DFT results

ordered In₀.₅Al₀.₅N (space group P3m1, #156), neutral point defect Liᵢ, supercell size: 36 atoms, reference: pure elements by PBEsol → defect formation energy 1.00 eV
ordered AlAs₀.₅Sb₀.₅ (space group R3m, #160), neutral point defect Al_{Sb}, supercell size: 28 atoms, reference: pure elements by PET-OMat-S (machine-learned potential) → defect formation energy 2.24 eV